Simulation summary

r2SCAN+rVV10 predicts that a gain peak (mostly the O-H stretch of weakly hydrogen-bonded OH bonded to Si; the 2nd highest in wavenumber of 3 such) in the infrared difference spectrum (after less before, reacting groups only, field normal to the surface, 20 cm-1 line width) of the step O-H* + MoOCl4 → O-MoOCl3* + HCl on (101) surface of α-cristobalite SiO2 with 4.9 Q³ silanols/nm² (1.6 nm² supercell) (remark: not checked against measurements; the product may have lower forms) has an infrared intensity gained (per cell, as that of one line of the same height) of 13 km/mol.
r2SCAN+rVV10 predicts that a gain peak (mostly the C-H stretch of CH bonded to C and Si) in the infrared difference spectrum (after less before, reacting groups only, field normal to the surface, 20 cm-1 line width) of the step C2H2(g) → C2H2* (at the two atoms of one dimer (bare Si and bare Si)) on otherwise H-covered Si(001)-2×1 (2.4 nm² cell) (remark: not checked against measurements; the product may have lower forms) has an infrared intensity gained (per cell, as that of one line of the same height) of 16 km/mol.